HfO2 [Pca21], Ti on Hf's site, charge -1, spin 1/2, about C1 symmetry, nucleus: Hf with 7 O at 2.05 to 2.27 Å, 3.54 Å from the atom with the most spin by DD-PBE0 on HSE06 geometries (remark: the electron may be partly the host's own) → local spin population from Voronoi analysis 0.000 electrons
Al(N(CH3)2)3 adsorbed on Al/Sc-terminated Al3Sc(111) precovered with 7.9 Br per nm², 2.03 nm² cell by RPBE//rev-vdW-DF2 (remark: the same calculation in rev-vdW-DF2 missed its lab check on clean surfaces; it binds differently on the clean surface) → coverage-induced change in adsorption energy from the clean surface (positive if weaker) 0.76 eV